Computed values

α-alumina [R-3c], vacancy on the Al sublattice (V_{Al}), overall spin moment 2 μB when the defect charge is -1, 1 μB when it is -2, metastable arrangement when it is -1; HISS (remark: such values missed their lab check); luminescence band width at 0 K for capture of an electron by the defect with charge -1 0.84 eV
isolated Ti⁰–Zr⁰ atom pair, putative electronic ground state; scalar-relativistic r²SCAN; HOMO energy at 1.2 Å -3.97 eV; HOMO energy at 1.3 Å -3.62 eV; HOMO energy at 1.4 Å -3.11 eV; HOMO energy at 1.5 Å -2.75 eV; HOMO energy at 1.6 Å -2.57 eV; HOMO energy at 1.8 Å -3.38 eV
amorphous Ga2O3; DFT (r2SCAN) (remark: a learned potential made the glass); fraction of oxygen atoms in 2-fold coordination 2 %; fraction of oxygen atoms in 3-fold coordination 89 %; fraction of oxygen atoms in 4-fold coordination 9 %; fraction of oxygen atoms in 5-fold coordination 0 %
a-HfO₂ with a surface OH coverage of 6.7 per nm², reaction O-H* + HfI4 → O-HfI3* + HI at a full inhibitor layer of acetylacetone (enol) (bound by Hacac + OH* → C5H7O2* + H2O; 3.3 per nm²), 1.19 nm² supercell, gas pressure 10 Pa; transition-state theory on r²SCAN+rVV10 (remark: not checked against measurements; a surface atom is drawn up, over an unknown barrier; an unconfirmed saddle; one patch of a glass that a learned potential made; with estimated vibrations); Arrhenius activation energy of the reaction from the adsorbed state at 250 °C 1.10 eV; log10 of the pre-exponential factor for the reaction from the adsorbed state in s⁻¹ at 250 °C 12.5; lg(k/s⁻¹) for the reaction starting from the adsorbed state, 250 °C 1.9; log10 kr (reverse reaction, kr in s⁻¹) at 250 °C 7.4; log10 of the reaction probability per impingement at T = 250 °C -11.6
gas-phase dissociative electron attachment e⁻ + RhCp(CO)(PF3) → RhCp(CO) + PF3⁻; B2GP-PLYP-D3(BJ)//ωB97X-D3(BJ) (remark: not checked against measurements; a ground state's spin is unsure); thermochemical threshold at 0 K 2.98 eV
the gas-phase reaction Pt(Me-amd)2 → Pt(Me-amd) + Me-amd, Me-amd: N,N'-dimethylacetamidinato; ωB97M-V//PBE0-D3(BJ) (remark: not checked against measurements; unsure, as CCSD(T) disagrees); BDE at 298 K 448.3 kJ/mol; reaction free energy at 298 K and 1 bar 382 kJ/mol; reaction free energy at 500 K and 1 bar 335 kJ/mol; reaction free energy at 700 K and 1 bar 287 kJ/mol
amorphous In-Ga-Zn-O (In:Ga:Zn = 1:1:4), O atom (bonded to 1 In and 3 Zn; 2.93 Å from the defect) at an O vacancy holding one H (charge +1; as H on metal; the missing O was bonded to 4 Zn; nearest metals Zn at 2.1 Å, Zn at 2.3 Å, Zn at 2.4 Å, Zn at 2.6 Å and Zn at 3.3 Å); LAK on r²SCAN geometries (remark: such values missed their lab check; a learned potential made the glass; includes a lasting rearrangement of the glass; the sign means little, as η is near 1); ¹⁷O quadrupole coupling C_Q (eQV_zz/h) -1.42 MHz
gas-phase reaction ZrEt4 + NH3 → ZrEt3(NH2) + C2H6; transition-state theory on CCSD(T)//PBE0-D3(BJ) (remark: not checked against measurements; the barrier from the reactants' complex may be much higher); decadic logarithm of the rate per molecule (s⁻¹) at T = 200 °C with 100 Pa of the co-reactant -1.1; decadic logarithm of the rate per molecule (s⁻¹) at T = 300 °C with 100 Pa of the co-reactant -0.6; decadic logarithm of the rate per molecule (s⁻¹) at T = 400 °C with 100 Pa of the co-reactant -0.3
IrAl₃ [P6₃/mmc], randomly placed Al vacancies, 8% of Al sites, equivalent to 6.2 per 100 total lattice sites, no thermal vibrations, isotropic average; r²SCAN + Kubo-Greenwood on PBEsol geometries (remark: not checked against measurements; over 15% unsure, as the sampled cells differ; the perfect host distorts too); ρ0 90.8 μΩ·cm; ρ_res/c (c = defect concentration) 15 μΩ cm per % of sites
protolytic elimination of HF from MoF₅ + HI to form MoF₄I in the gas phase; PBE0-D3(BJ)//ωB97X-D3(BJ) (remark: the same calculation in ωB97M-V missed its lab check on activation energies); H(TS) − H(separated reactants) at 298 K on the doublet (S = 1/2) surface 5.7 kJ/mol
the gas-phase reaction Co2(CO)8 → 2 Co(CO)4; ωB97M-V//PBE0-D3(BJ) (remark: not checked against measurements; unsure, as CCSD(T) disagrees); ΔH_diss(298 K) 58.9 kJ/mol
pristine Mo(110), tetrakis(dimethylamido)hafnium adsorbed on a full inhibitor layer of butylphosphonic acid (bound by BuPO3H2 → PC4H10O3* + ½ H2; 5.9 per nm²), less one molecule per cell,, supercell area of 1.54 nm²; transition-state theory on optB88-vdW//r²SCAN+rVV10 (remark: not checked against measurements; the reference layer relaxed to a lower form; with estimated vibrations); log10 of the molecular desorption rate constant in s⁻¹ at 150 °C 10.7; log10 of the molecular desorption rate constant in s⁻¹ at 250 °C 12.3
MnI(CO)₃⁻ formation through loss of neutral CO in DEA to gaseous MnI(CO)₄; PBE0-D3(BJ)//ωB97X-D3(BJ) (remark: not checked against measurements; the double hybrid and the other functionals disagree); thermochemical threshold at 0 K -1.02 eV
4H-SiC (P63mc) with N on 0.781% of the C sites (3.8×10²⁰ cm⁻³), periodic array of neutral dopants, site beside 4 Si (hexagonal), at the undoped r2SCAN lattice, site symmetry 3m, no spin-orbit coupling; LAK on r²SCAN geometries (remark: not checked against measurements; another form is close in energy, and other methods may prefer it); VBM energy of the doped crystal relative to the pristine VBM, after alignment at the host cores -0.016 eV; Bloch spectral weight of the VB edge 99 %; N character of the VBM 0.1 %; doping-induced conduction band edge shift (aligned at the host cores) -0.031 eV; band-unfolding weight of the CBM state 90 %; atom-projected weight of N at the conduction band edge EC 0.6 %
reaction [Y(HO₂)(H₂O)₆]²⁺ + HO₂⁻ ⇌ [Y(HO₂)₂(H₂O)₅]⁺ + H₂O in aqueous solution, ligand, in any protonation state: peroxide; DLPNO-CCSD(T)/CBS//B3LYP-D4 plus ωB97M-V/SMD solvation with no outer waters (remark: the same calculation in ωB97M-V/SMD missed its lab check; the method's mean absolute error on like measurements is 9.5 log units); decadic logarithm of the complexation constant at 25 °C 10.8
bcc W(110)/Cl (7 atoms/nm²)/bcc W(110) interface, layers listed bottom to top, close-packed directions aligned; LAK + Landauer transport (remark: the same calculation in r2SCAN missed its lab check on sharp joins of pure metals; an idealized interface; a lower structure may exist); resistance-area product 1.66 fΩ m²; average electron reflection coefficient 53.6 %; Landauer G/A 0.3234 ×10¹⁵ S/m²